DFT results

compound & symmetry & method & result \\
\hline
Ni15PdAl4 & P4/mmm & r²SCAN & average Bader volume of Ni 12.5 Å^3; average Bader volume of Pd 14.4 Å^3; average Bader volume of Al 5.0 Å^3 \\
TaVW & Imma, no. 74 & r²SCAN & average Bader volume of Ta 16.4 Å^3; average Bader volume of V 11.5 Å^3; average Bader volume of W 20.3 Å^3 \\
CaFeRh & Imma, no. 74 & r²SCAN & average Bader volume of Ca 12.9 Å^3; average Bader volume of Fe 16.3 Å^3; average Bader volume of Rh 23.3 Å^3 \\
tristrontium uranate (Sr$_{3}$UO$_{6}$) & P2$_{1}$/c, no. 14 & r²SCAN & average Bader volume of Sr 17.1 Å^3; average Bader volume of U 14.1 Å^3; average Bader volume of O 16.0 Å^3 \\
Ni$_{2}$Cu$_{5}$Zn$_{2}$ & Cm, no. 8 & r²SCAN & average Bader volume of Ni 11.8 Å^3; average Bader volume of Cu 11.6 Å^3; average Bader volume of Zn 11.2 Å^3 \\
RaP$_{2}$ & P2$_{1}$/c, no. 14 & r2SCAN+rVV10 & average Bader volume of Ra 31.1 Å^3; average Bader volume of P 26.8 Å^3 \\
MnIn$_{2}$TeO$_{8}$ & Cmmm, no. 65 & r2SCAN+U & average Bader volume of Mn 7.3 Å^3; average Bader volume of In 11.1 Å^3; average Bader volume of Te 8.8 Å^3; average Bader volume of O 12.8 Å^3 \\
MgCu3 & Pm-3m & r²SCAN & average Bader volume of Mg 5.2 Å^3; average Bader volume of Cu 15.5 Å^3 \\